Simulation summary

| Compound | System | Theory | Remark | (+/0) donor level below the conduction band [eV] | (0/-) acceptor level below the conduction band [eV] | (+/0) donor level above the valence band [eV] | (0/-) acceptor level above the valence band [eV] |
|---|---|---|---|---|---|---|---|
| N_O in low-density a-InGaZnO4 (5.53 g/cm³) | at an O site originally bonded to Ga at 1.81 Å, Ga at 1.90 Å, In at 2.14 Å | HISS | a learned potential made the glass; not checked against measurements, and a related check on crystals missed; a single hole may be bound too weakly; one site in one model | 1.98 | 0.77 | 1.44 | 2.64 |